Simulation summary

r²SCAN predicts that a neutral vanadium vacancy in GaPtV6 in #200 (cell size N_atoms = 32) has an average outward displacement of the defect's nearest neighbors of -0.011 angstrom and a maximum host-atom displacement Δr_max of 0.100 angstrom.

r²SCAN gives CuBe3S4 in #215 an electronic density of states near the Fermi level (within about 0.4 eV) of 0.524 states/eV per atom and an E_mix (ref. BeS and CuS, both F-43m) of 82.44 meV per atom.

r²SCAN gives a (1 0 0)-oriented double perovskite CuIrSr2O6 surface (t_film = 10.6 Å) (remark: not the ground state; doubtful) an electron work function of 5.28 eV.

r²SCAN+SOC predicts that a (1 0 0)-oriented Sn3Si6C surface in #44 (t_film = 7.8 Å) has an electron work function of 4.52 eV.